Computed values

- tetragonal AlNiRuTi (P4mm, No. 99), (110) slab, film thickness 4.3 Å: GGA-PBEsol mean distance to the nearest neighbour 2.439 Å, distance between the film's outermost nuclei 2.400 Å, shortest distance between two atoms 2.434 Å
- silver gallium sulfide (AgGaS2), (110) surface slab, around 8 Å in thickness, indices relative to the ordered structure's axes, outermost S exchanged for Se: GGA-PBE mean distance to the nearest neighbour 2.370 Å, height between the outermost atoms 7.512 Å, distance from a replaced site to the nearest atom of the rest of the film 2.318 Å
- tetragonal gallium antimonide (GaSb) (I-4m2, No. 119), (100) slab, film thickness 21.8 Å: GGA-PBEsol mean distance to the nearest neighbour 2.809 Å, distance between the film's outermost nuclei 19.50 Å, shortest distance between two atoms 2.793 Å
- monoclinic Co3NiSi2 (P2_1/m, No. 11), (010) slab, film thickness 5.5 Å: DFT-LDA mean distance to the nearest neighbour 2.276 Å, distance between the film's outermost nuclei 4.007 Å, shortest distance between two atoms 2.223 Å
- tetragonal PdPt (I4_1/amd, No. 141), (110) slab, film thickness 5.6 Å: GGA-PBE mean distance to the nearest neighbour 2.689 Å, distance between the film's outermost nuclei 4.148 Å, shortest distance between two atoms 2.673 Å
- monoclinic Cl6Na3Sc (P2_1/c, No. 14), (010) slab, film thickness 7.2 Å: GGA-PBE mean distance to the nearest neighbour 2.516 Å, distance between the film's outermost nuclei 7.564 Å, shortest distance between two atoms 2.360 Å
- BiNbTe4 (Imma), (110) surface, 5.7 Å film: GGA-PBEsol mean distance to the nearest neighbour 2.701 Å, distance between the film's outermost nuclei 3.498 Å, shortest distance between two atoms 2.623 Å
- tetragonal thorium digermanide (ThGe2) (I4_1/amd, No. 141), (110) slab, film thickness 4.3 Å: r²SCAN mean distance to the nearest neighbour 2.731 Å, distance between the film's outermost nuclei 3.095 Å, shortest distance between two atoms 2.523 Å
- monoclinic B2FeNi (P2_1/m, No. 11), (010) slab, film thickness 9.0 Å: GGA-PBEsol (remark: doubtful) mean distance to the nearest neighbour 1.920 Å, distance between the film's outermost nuclei 7.449 Å, shortest distance between two atoms 1.757 Å
- hexagonal Co6MoSi6 (P6/mmm, No. 191), (10-11) slab, film thickness 11.0 Å: GGA-PBE mean distance to the nearest neighbour 2.327 Å, distance between the film's outermost nuclei 9.656 Å, shortest distance between two atoms 2.245 Å
- AuCuSn2 (P-3m1), (10-10) surface, 14.9 Å film: GGA-PBE mean distance to the nearest neighbour 2.690 Å, distance between the film's outermost nuclei 13.30 Å, shortest distance between two atoms 2.635 Å
- LiCaAlF6 (P312), (11-20) surface, 7.5 Å film: GGA-PBEsol mean distance to the nearest neighbour 1.824 Å, distance between the film's outermost nuclei 6.991 Å, shortest distance between two atoms 1.721 Å
- trigonal ordered Ta0.75Nb0.25S2 (P-3m1, No. 164), atomically thin sheet, 3-layer slab: r2SCAN+D3(BJ) mean distance to the nearest neighbour 2.465 Å, height between the outermost atoms 14.95 Å, mean spacing of the layers 5.951 Å
- orthorhombic CoPW (Pnma, No. 62), (010) slab, film thickness 5.6 Å: GGA-PBE mean distance to the nearest neighbour 2.279 Å, distance between the film's outermost nuclei 4.197 Å, shortest distance between two atoms 2.194 Å
- tetragonal gadolinium dicarbide (GdC2) (I4/mmm, No. 139), (110) slab, film thickness 7.8 Å: GGA-PBEsol (remark: not the ground state) mean distance to the nearest neighbour 1.689 Å, distance between the film's outermost nuclei 5.331 Å, shortest distance between two atoms 1.289 Å
- monoclinic ordered InSe0.75S0.25 (Cm, No. 8), atomically thin sheet, 1-layer slab: r2SCAN+D3(BJ) mean distance to the nearest neighbour 2.600 Å, height between the outermost atoms 5.378 Å, lattice constant a 3.978 Å, lattice constant b 6.884 Å
- InGaN2 (P3m1), (11-20) surface, 10.1 Å film: GGA-PBEsol mean distance to the nearest neighbour 1.959 Å, distance between the film's outermost nuclei 8.756 Å, shortest distance between two atoms 1.850 Å
- monoclinic Al6NbTi (C2/m, No. 12), (010) slab, film thickness 7.7 Å: GGA-PBE mean distance to the nearest neighbour 2.698 Å, distance between the film's outermost nuclei 5.832 Å, shortest distance between two atoms 2.668 Å
- ZnSnN2 (P-6m2), (11-20) surface, 5.5 Å film: GGA-PBE mean distance to the nearest neighbour 2.069 Å, distance between the film's outermost nuclei 3.757 Å, shortest distance between two atoms 2.024 Å
- NbAsP (C2/m), (100) surface, 4.0 Å film: r²SCAN mean distance to the nearest neighbour 2.322 Å, distance between the film's outermost nuclei 2.284 Å, shortest distance between two atoms 1.999 Å
- AgCu2Sn2 (C2/m), (100) surface, 7.7 Å film: GGA-PBEsol mean distance to the nearest neighbour 2.702 Å, distance between the film's outermost nuclei 6.494 Å, shortest distance between two atoms 2.649 Å
- rhombohedral BiSbSe3 (R3m, No. 160), atomically thin sheet, 2-layer slab: PBE+D3(BJ) mean distance to the nearest neighbour 2.862 Å, height between the outermost atoms 16.43 Å, mean spacing of the layers 9.478 Å
- BaZn2Sn2 (P4/nmm), (100) surface, 9.5 Å film: GGA-PBEsol mean distance to the nearest neighbour 2.858 Å, distance between the film's outermost nuclei 7.326 Å, shortest distance between two atoms 2.636 Å
- trigonal titanium dioxide (TiO2) (P3_221, No. 154), (10-11) slab, film thickness 7.8 Å: GGA-PBEsol mean distance to the nearest neighbour 1.806 Å, distance between the film's outermost nuclei 5.204 Å, shortest distance between two atoms 1.793 Å
- tetragonal GeMoSi (I4mm, No. 107), (110) slab, film thickness 4.6 Å: GGA-PBEsol mean distance to the nearest neighbour 2.517 Å, distance between the film's outermost nuclei 2.554 Å, shortest distance between two atoms 2.469 Å
- monoclinic ordered Mg0.25Cd0.75S (P2_1/m, No. 11), (010) slab, film thickness 7.6 Å: GGA-PBEsol mean distance to the nearest neighbour 2.515 Å, distance between the film's outermost nuclei 5.999 Å, shortest distance between two atoms 2.421 Å
- tetragonal BaFLiTe (P4/nmm, No. 129), (100) slab, film thickness 6.7 Å: GGA-PBEsol mean distance to the nearest neighbour 2.590 Å, distance between the film's outermost nuclei 4.532 Å, shortest distance between two atoms 2.469 Å
- rhombohedral bismuth, (11-20) slab, film thickness 13.7 Å: GGA-PBE mean distance to the nearest neighbour 3.059 Å, distance between the film's outermost nuclei 11.30 Å, shortest distance between two atoms 3.053 Å
- hexagonal zinc telluride (P6_3mc, No. 186), (11-20) slab, film thickness 4.4 Å: GGA-PBE mean distance to the nearest neighbour 2.593 Å, distance between the film's outermost nuclei 2.589 Å, shortest distance between two atoms 2.593 Å
- TaMn (Cmmm), (100) surface, 11.1 Å film: GGA-PBE mean distance to the nearest neighbour 2.547 Å, distance between the film's outermost nuclei 9.645 Å, shortest distance between two atoms 2.478 Å
- monoclinic Pt3SSe4Te (Cm, No. 8), (010) slab, film thickness 5.7 Å: GGA-PBEsol mean distance to the nearest neighbour 2.417 Å, distance between the film's outermost nuclei 3.692 Å, shortest distance between two atoms 2.273 Å
- orthorhombic ordered Sc0.5In0.5N (Pmmn, No. 59), (010) slab, film thickness 4.6 Å: r²SCAN mean distance to the nearest neighbour 2.217 Å, distance between the film's outermost nuclei 2.409 Å, shortest distance between two atoms 2.149 Å